Calculated properties

When the 193Ir Mössbauer effect in Ca₂NiIrO₆ (C2/m, no. 12) is calculated with r²SCAN, the quadrupole splitting (Ir) is 0.43 mm/s, the field gradient Vzz (Ir) is 2.51 ×10²¹ V/m² and the field gradient's asymmetry (Ir) is 0.85. When hole-type charge carriers in barium zinc diphosphate (P1̄, no. 2) is calculated with HSE06 + SOC (remark: The holes are so heavy that they may hop rather than move in bands, which the calculation assumes), the Seebeck coefficient at 300 K (doping 1e+18 per cm³) is 706 μV/K, the Seebeck coefficient at 300 K (doping 1e+19 per cm³) is 508 μV/K, the Seebeck coefficient at 300 K (doping 1e+20 per cm³) is 311 μV/K and the Seebeck coefficient at 300 K (doping 1e+21 per cm³) is 119 μV/K. When Rb4CdSb2 (R-3m) is calculated with r2SCAN+rVV10 shifted to the HSE06 gap, the direct absorption at 589 nm is 3.8 per μm. When a neutral vacancy on the indium sublattice in In₃AlP₄ (P4̄3m, no. 215) (In-rich growth conditions) is calculated with r²SCAN (remark: ends as P on In's site beside a vacancy of P), the defect formation energy is 4.37 eV. We ran r2SCAN + SOC on Ca₂CrNbO₆ (P2₁/c, no. 14) and found that its orbital moments (spins along a, Cr) is -0.025 μB. When SrPtSbO₆ (P312, no. 149) is calculated with r²SCAN, the elastic constant (C15) is 20.6 GPa. We ran r2SCAN+rVV10 on CaBr₂·6H₂O (P321, no. 150) and found that its rms displacement along one axis at 0 K (Ca) is 0.054 Å, its rms displacement along one axis at 0 K (O) is 0.076 Å, its rms displacement along one axis at 0 K (H) is 0.156 Å and its rms displacement along one axis at 0 K (Br) is 0.054 Å. We ran r2SCAN with HSE06 band edges on a zirconium substitutional on lanthanum in La₂Ti₂SiO₉ (C2/m, no. 12) (Wyckoff position 4i (0.11, 0, 0.69), at the chemical potential limit that most favours the defect) (remark: further charges may be stable) and found that its formation energy with Fermi level in mid gap is -0.68 eV. We ran r²SCAN on La₃FeAl₃Si₂ (P6̄2m, no. 189) and found that its field gradient Vzz (Al) is -2.19 ×10²¹ V/m², its field gradient's asymmetry (Al) is 0.10, its quadrupole coupling size (Al) is 7.76 MHz, its highest NQR line (Al) is 2.32 MHz, its field gradient Vzz (Si) is -4.63 ×10²¹ V/m² and its field gradient's asymmetry (Si) is 0.03. When MnFeAl₄ (P4/mmm, no. 123) is calculated with r2SCAN + SOC, the magnetic anisotropy constant is -0.47 MJ/m³ and the magnetic anisotropy energy is -0.12 meV per magnetic atom. When Rh₃Pd₂Pt₃ (C2/m, no. 12) is calculated with r2SCAN + SOC, the orbital moments (spins along [1 0 −0.38], Pd) is 0.004 μB and the orbital moments (spins along b, Pd) is 0.023 μB. When Y5AlGe2 (I4/mcm) is calculated with r²SCAN, the field gradient Vzz (Al) is -0.27 ×10²¹ V/m². We ran r2SCAN + SOC on MgCrPt6 (P4/mmm) and found that its magnetic anisotropy constant is 2.55 MJ/m³ and its magnetic anisotropy energy is 1.9 meV per magnetic atom. When F on O's site in TeSe3O (P1) (site 1a at 0.77 0.61 0.89, in the growth that favours it most) is calculated with r2SCAN+rVV10 with HSE06 band edges (remark: further charges may be stable), the formation energy with Fermi level at valence band top (charge +1) is -0.64 eV. We ran r²SCAN on Zr₃NiIrAuZn₃ (P6̄, no. 174) and found that its field gradient Vzz (Ir) is 39.6 ×10²¹ V/m², its field gradient's asymmetry (Ir) is 0.00, its quadrupole coupling size (Ir) is 781 MHz and its highest NQR line (Ir) is 391 MHz. When LaPtZn2 (Cmcm) is calculated with r²SCAN, the field gradient's asymmetry (La) is 0.18, the field gradient Vzz (Pt) is 38.1 ×10²¹ V/m² and the field gradient's asymmetry (Pt) is 0.28.